| Formula | Symmetry | System | Functional | Remark | Result |
|---|---|---|---|---|---|
| MgCd3O4 | Pmmm | - | r²SCAN | - | mean phonon frequency (Mg) 248 cm-1; mean phonon frequency (Cd) 137 cm-1; mean phonon frequency (O) 341 cm-1 |
| Ag2GeS3 | Cc | - | r²SCAN + SOC | The undoped crystal's own electrons and holes change the coefficient by 10 μV/K or more up to 10¹⁹ per cm³ at 900 K, and the second set's often at heavier doping and lower temperature too. Those values, of which some even have their sign reversed, hang on the gap, and on giving electrons and holes the same relaxation time. r2SCAN usually makes a gap too narrow. HSE06 gives these bands a gap of 1.54 eV | undoped conductivity over relaxation time (best conducting, 600 K) 0.0021 ×10¹⁸ per Ω m s; undoped conductivity over relaxation time (best conducting, 900 K) 0.063 ×10¹⁸ per Ω m s; undoped conductivity over relaxation time (second, 600 K) 0.0016 ×10¹⁸ per Ω m s; undoped conductivity over relaxation time (second, 900 K) 0.047 ×10¹⁸ per Ω m s; undoped conductivity over relaxation time (third, 600 K) 0.0013 ×10¹⁸ per Ω m s; undoped conductivity over relaxation time (third, 900 K) 0.041 ×10¹⁸ per Ω m s |
| La2SiO5 | P21/c | - | r²SCAN | - | highest mode slope 2.4 cm-1/GPa; highest mode Gruneisen parameter 0.21; bulk modulus 88 GPa |
| HoP5 | P2_1/m | for T = 600 K | r²SCAN | - | lattice thermal conductivity within one 100 nm grain (a) 2.0 W/(m K); lattice thermal conductivity within one 100 nm grain (b) 3.0 W/(m K); lattice thermal conductivity within one 100 nm grain (c) 2.4 W/(m K) |